Computed values

B3LYP-D4/C-PCM with no outer waters predicts that the water-solvated [SnF₂(OH)₂(H₂O)₂] complex (octahedral structure, 2S + 1 = 1) has a bond length r(O-H) at the H bearing the most positive charge of 0.974 Å, a zero-point energy (ZPE) of 206.9 kJ/mol and a coordination number of tin of 6. transition-state theory on rev-vdW-DF2//r2SCAN+rVV10 predicts that the reaction HfCp(NMe2)3 → Hf(C5H5)(NMe2)2* + NMe2* (HfCp(NMe2)3 = (cyclopentadienyl)tris(dimethylamido)hafnium) at a full inhibitor layer of pivalic acid (bound by tBuCOOH → C5H9O2* + ½ H2; 3.4 per nm²) on clean copper (111) surface (supercell area 1.48 nm², p_gas = 10 Pa) (remark: not checked against measurements; a structure isn't fully relaxed; from a constrained structure, not a true saddle; the final products' energy is unknown; the inhibitors move aside, over an unknown barrier; with estimated vibrations) has a log10(r_net / s⁻¹) per site at 150 °C, competing reactions neglected of -45.5, a log10(r_net / s⁻¹) per site at 250 °C, competing reactions neglected of -37.9 and a log10(r_net / s⁻¹) per site at 350 °C, competing reactions neglected of -32.7. r2SCAN-D4//ωB97X-D3(BJ) predicts that gaseous Mg(OAc) (name: (acetato)magnesium) (remark: not checked against measurements) has a vertical ionization potential of 6.94 eV, an adiabatic ionization energy of 6.79 eV, a vertical electron affinity EA_v of 0.66 eV, an adiabatic EA of 0.78 eV and a vertical detachment energy (VDE) of the anion of 0.96 eV. rev-vdW-DF2 gives the band of the antisymmetric Si-C stretch of CH3 bonded to Si (mixed with the rock of CH3 bonded to Si; one mode per cell) at the reacting site after the step SiMe3(NMe2) → SiMe3* + NMe2* on Al₂O₃(0001) (α phase, bare surface) (A_cell = 1.4 nm²) (remark: not checked against measurements; the product may have lower forms) an IR intensity per cell with the field normal to the surface of 12 km/mol. PBEsol predicts that the (21-31) twin boundary in hcp Ru (remark: the same calculation in r2SCAN missed its lab check) has a GB energy of 2.117 J/m2. optB88-vdW//rev-vdW-DF2 predicts that the reaction Rh(C2H4)(acac)* → Rh(C2H4)* + acac* on Rh(111) (acac: acetylacetonate) (remark: the same calculation in rev-vdW-DF2 missed its lab check) has a forward activation barrier from the adsorbed reactant of 0.28 eV. r2SCAN+rVV10 predicts that a free-standing (112)-oriented anatase TiO₂ film (I41/amd, 6 cation layers thick) (H₂O coverage of 3 per 29 Å² on each side) (remark: not checked against measurements) has a layer-resolved ECoN averaged over both slab faces, cation layer 1 from the surface of 5.3, a layer-resolved ECoN averaged over both slab faces, cation layer 2 from the surface of 6.0 and a layer-resolved ECoN averaged over both slab faces, cation layer 3 from the surface of 6.0. r2SCAN + transition-state theory with a kT/h prefactor gives oxygen vacancy (V_O) close to the interface between amorphous Al₂O₃ and amorphous InGa₃Zn₂O₈ (2.3 Å into the amorphous InGa3Zn2O8 from interface 2, total charge +1, reaction: H in the O vacancy → the vacancy + H on a nearby anion) (remark: one path at one site in one model; not checked against measurements) a decadic logarithm of the forward rate constant in 1/s, corrected for zero-point energy, at 125 °C of -1.8 and a decadic logarithm of the forward rate constant in 1/s, corrected for zero-point energy, at 400 °C of 4.5. transition-state theory on rev-vdW-DF2//r2SCAN+rVV10 predicts that the reaction Mo(PhEt)2 → C16H19Mo* + H* (by C-H scission, on the surface's metal atoms; Mo(PhEt)2 = bis(ethylbenzene)molybdenum) at a full inhibitor layer of acetylacetone (enol) (bound by Hacac → C5H7O2* + ½ H2; 3.4 per nm²), less one molecule per cell, on TiN(100) (clean surface) (supercell area 1.78 nm², p_gas = 10 Pa) (remark: not checked against measurements; a product has no bond to the surface, and might desorb; its electronic state is in doubt; with estimated vibrations) has a decadic logarithm of the reverse reaction rate constant, k in s⁻¹, at 250 °C of 7.1. a collision-limit estimate on PBE0-D3(BJ) gives the gas-phase reaction Hf(CH2SiMe3)Cl3 → HfCl3 + CH2SiMe3 (remark: not checked against measurements) a common logarithm of an upper bound on the high-pressure-limit rate constant in s⁻¹ at 200 °C of -16.8, a common logarithm of an upper bound on the high-pressure-limit rate constant in s⁻¹ at 300 °C of -10.4 and a common logarithm of an upper bound on the high-pressure-limit rate constant in s⁻¹ at 400 °C of -5.9. DD-RSH-CAM predicts that interstitial H in HfZrO4 (space group P21) (an ordered alloy) (remark: this charge state isn't settled) has a minimum H–Zr interatomic distance in charge state -3 of 1.94 Å. HSE06+rVV10 on r2SCAN+rVV10 geometries gives an isolated Rh atom on suspended single-layer h-BN containing a V_B, strained 4% biaxially in tension (adatom at its adsorption site, supercell with 71 sheet atoms) a highest occupied eigenvalue aligned to the electrostatic vacuum potential on the atom's side of -6.08 eV and an E_LUMO − E_vac (atom side) of -2.79 eV.